Calculated properties

## CdHgO4Tl2 (#123)
DFT-r2SCAN results
enthalpy of formation: -0.62 eV atom⁻¹